r²SCAN gives cubic La6In2C in Fm-3m a r2SCAN work of adhesion to Al(111) of 1.73 J m-2, a r²SCAN-calculated excess energy per unit area of the interface with Al(111) of -0.06 J m-2 and an adhesion-to-cohesion ratio for contact with aluminum (111) at the r²SCAN level of 0.916.
r2SCAN+rVV10 predicts that F-43m CdTe(110) on Pbam Ca2SnO4(101) has a work of separation W_sep of 0.645 J m-2, a shortest nearest-neighbour distance across the interface of 2.19 Å and an interface dipole barrier of 1.07 eV.
r2SCAN+rVV10 predicts that a ThN (100)/CaO (100) stack, coincidence cell 2 has a shortest nearest-neighbour distance across the interface of 2.71 Å and an interface dipole barrier of 1.58 eV.
r2SCAN+rVV10 gives the Co (0001)/MoS2 monolayer junction an unrelaxed separation energy per unit area of 1.29 J m-2, an interlayer spacing at the contact of 2.18 Å, a work function Φ of the contact of 5.18 eV and a vacuum-level shift ΔE_vac upon sheet adsorption of -0.301 eV.